Calculated properties

When SnSiO4 in P2_1 is calculated with SevenNet-l3i5 (machine-learned potential), the atomic volume is 18.9 Å³/atom.
When SiO2 (hexagonal quartz-like) at ambient pressure is measured, the density is 2.65 g/cm³. When pyrite-type silicon dioxide (under 8 GPa) is calculated with DFT (PBE), the unit cell dimension a is 4.451 Å, the ρ is 4.525 g/cc and the ⟨dNN⟩ is 1.819 Å.
We ran DFT (PBEsol) on VPtTe4 in P2/m ((001)-plane biaxial strain: -1.2%) and found that its N(E) within ~0.2 eV of EF is 0.564 states/eV per atom, its spin polarization near EF is 43.89 %, its highest spin moment of any atom is 1.555 Bohr magnetons, its strain energy is 1.359 meV/atom and its average in-plane normal stress (+ tensile, − compressive) is -0.722 GPa.
We ran HSE06@PBE on HfSnS2Se2 in P3m1 (+1.5% biaxial strain in the (0001) plane) and found that its calculated min. direct gap is 2.107 eV.